{"compound": "Ir(111) on AlF3(11−20) (rhombohedral trifluoride structure)", "method": "r²SCAN+rVV10", "interfacial distance [Å]": 2.79}
{"compound": "nickel monosilicide (111) on top of Sb2Te(0001)", "method": "r²SCAN+rVV10", "work per unit area to separate the interface into two free surfaces [J/m^2]": 1.50, "minimum distance across the interface d_min [Å]": 2.45, "CPD [eV]": 0.15}